Computed values

Q: What does PET-OMat-S (machine-learned potential) give for Cd3Hg2Te5 in R3m?
A: The volume is 36.6 Å³/atom.

Q: What does BLYP+D3 give for Mg₂ZnO₃ in #194 (remark: doubtful: it includes the strain energy of another functional's geometry)?
A: The energy relative to the P-3m1 order is -4.198 meV/atom.

Q: What does PBEsol give for γ-titanium aluminide?
A: The lowest optical phonon at the zone centre (negative if imaginary) is 272.1 cm⁻¹.

Task: estimate the PET-OMAD-S (machine-learned potential) result for TiTa in R-3m.
Answer: formation energy 0.14 eV/atom